{"formula": "gaseous MoCl(NCMe)2", "case": "name: bis(acetonitrile)chloromolybdenum", "xc": "ωB97M-V//ωB97X-D3(BJ)", "remark": "spin-contaminated", "weight of C-centered 2p orbitals in the rearranged anion's excess-electron orbital [%]": 44, "weight of Mo-centered 4d orbitals in the rearranged anion's excess-electron orbital [%]": 24, "weight of N-centered 2p orbitals in the rearranged anion's excess-electron orbital [%]": 21, "weight of H-centered 1s orbitals in the rearranged anion's excess-electron orbital [%]": 6, "r_rms of the excess-electron orbital (rearranged anion) [Å]": 1.9}
{"formula": "gaseous SiCl2(C2H4)", "case": "name: dichloro(ethylene)silicon", "xc": "ωB97M-V//ωB97X-D3(BJ)", "weight of C-centered 2p orbitals in the rearranged anion's excess-electron orbital [%]": 44, "weight of Si-centered 3p orbitals in the rearranged anion's excess-electron orbital [%]": 31, "weight of Cl-centered 3p orbitals in the rearranged anion's excess-electron orbital [%]": 8, "weight of Si-centered 3s orbitals in the rearranged anion's excess-electron orbital [%]": 7, "weight of H-centered 1s orbitals in the rearranged anion's excess-electron orbital [%]": 5, "r_rms of the excess-electron orbital (rearranged anion) [Å]": 2.1}
{"formula": "gaseous IrCp(py)", "case": "name: (cyclopentadienyl)(pyridine)iridium", "xc": "ωB97M-V//ωB97X-D3(BJ)", "remark": "the ion is at best metastable", "weight of C-centered 2p orbitals in the rearranged anion's excess-electron orbital [%]": 79, "weight of Ir-centered 5d orbitals in the rearranged anion's excess-electron orbital [%]": 19, "r_rms of the excess-electron orbital (rearranged anion) [Å]": 2.3}
{"formula": "gaseous Ir(allyl)(CO)3", "case": "name: (allyl)tricarbonyliridium", "xc": "ωB97M-V//ωB97X-D3(BJ)", "weight of C-centered 2p orbitals in the rearranged anion's excess-electron orbital [%]": 63, "weight of O-centered 2p orbitals in the rearranged anion's excess-electron orbital [%]": 23, "attached-electron orbital fraction outside the space of occupied free-atom shells at the rearranged anion geometry [%]": 10, "r_rms of the excess-electron orbital (rearranged anion) [Å]": 2.4}
{"formula": "gaseous Ru(allyl)2(CO)2", "case": "name: bis(allyl)dicarbonylruthenium", "xc": "ωB97M-V//ωB97X-D3(BJ)", "weight of C-centered 2p orbitals in the rearranged anion's excess-electron orbital [%]": 38, "weight of Ru-centered 4d orbitals in the rearranged anion's excess-electron orbital [%]": 36, "weight of C-centered 2s orbitals in the rearranged anion's excess-electron orbital [%]": 12, "weight of O-centered 2p orbitals in the rearranged anion's excess-electron orbital [%]": 5, "attached-electron orbital fraction outside the space of occupied free-atom shells at the rearranged anion geometry [%]": 8, "r_rms of the excess-electron orbital (rearranged anion) [Å]": 2.1}
{"formula": "gaseous In(C5Me5)Me", "case": "name: methyl(pentamethylcyclopentadienyl)indium", "xc": "ωB97M-V//ωB97X-D3(BJ)", "remark": "a structure keeps a stray imaginary mode", "weight of C-centered 2p orbitals in the rearranged anion's excess-electron orbital [%]": 36, "weight of In-centered 5s orbitals in the rearranged anion's excess-electron orbital [%]": 32, "weight of In-centered 5p orbitals in the rearranged anion's excess-electron orbital [%]": 21, "weight of C-centered 2s orbitals in the rearranged anion's excess-electron orbital [%]": 5, "r_rms of the excess-electron orbital (rearranged anion) [Å]": 2.3}
{"formula": "gaseous (CF3)2CHOH", "case": "name: hexafluoroisopropanol", "xc": "ωB97M-V//ωB97X-D3(BJ)", "weight of C-centered 2p orbitals in the rearranged anion's excess-electron orbital [%]": 58, "weight of F-centered 2p orbitals in the rearranged anion's excess-electron orbital [%]": 20, "weight of C-centered 2s orbitals in the rearranged anion's excess-electron orbital [%]": 10, "weight of H-centered 1s orbitals in the rearranged anion's excess-electron orbital [%]": 5, "attached-electron orbital fraction outside the space of occupied free-atom shells at the rearranged anion geometry [%]": 5, "r_rms of the excess-electron orbital (rearranged anion) [Å]": 1.3}